## MgZnO2 (Pmc21), interstitial Si, an ordered alloy
r²SCAN results
Bader charge of the Si atom (defect charge +4): 3.30 e
Bader charge of the Si atom (defect charge +2): 2.37 e